First-principles data

Formula  Symmetry  Case  Method  Remark  Effective mass of electrons [mₑ]
Ge4SSe3  Pm, No. 6  -0.5% [001] uniaxial strain  GLLB-SC  -  0.26
Cd3STe2  Cm, No. 8  (001) plane strained biaxially by -2.4%  r²SCAN  -  0.10
Ca2BiTaO6  I4/m, No. 87  -  PBE  -  0.59
GeSiN2O  Cm, No. 8  -  PBEsol  -  0.45
K3TaO8  I-42m  -  r²SCAN  -  1.48
In2AlP2As  Imm2, No. 44  -3% [010] uniaxial strain  PBEsol  -  0.08
Ga2AlPAs2  Cm  -2% biaxial strain in the (001) plane  PBE  -  0.36
hafnium germanate  P4/nbm, No. 125  -  TASK  doubtful  0.56
GeSiO4  F-43m, No. 216  -  PBE+rVV10L  -  0.47
In5AlP6  Cm  +1.5% uniaxial strain along [001]  RPBE  -  0.09
WMo3Se8  Pmm2, No. 25  +2.4% shear deformation between [100] and [010]  GFN1-xTB (tight binding)  doubtful  1.11
La3NbO7  Cmcm, No. 63  -3% [100] uniaxial strain  PBE  doubtful  1.32
SrZrO2Br2  P4mm, No. 99  -  LDA  -  0.88
LuYAl2O6  Pmma, No. 51  Pmma ordered phase, 67% dissimilar pairs  r²SCAN  -  0.78
Y2GeSiO7  Cm, No. 8  -  PBE  -  0.49
Na2La2Si3O10  I4/mmm, No. 139  -  PBE  -  0.43
AlB3N2As2  Pmm2, No. 25  under 4 GPa pressure  rev-vdW-DF2  -  0.42
scandium orthotantalate  P21, No. 4  -0.5% [100] uniaxial strain  PBE  -  2.20
Li2ZrWO6  P4/m, No. 83  -  PBEsol  doubtful  0.63
NaAuRe2O8  I-4, No. 82  under 1.5 GPa pressure  PBEsol  -  0.72
MoW3S6Se2  Cm, No. 8  -  GFN1-xTB (tight binding)  doubtful  0.95
ZnBi2SnO6  R3, No. 146  -  LDA  -  1.05
GaAlAsSb  P3m1, No. 156  -  PBEsol  doubtful: the gap is so narrow that the bands may be inverted  0.11
TaPO5  C2/c, No. 15  -  LAK  -  0.91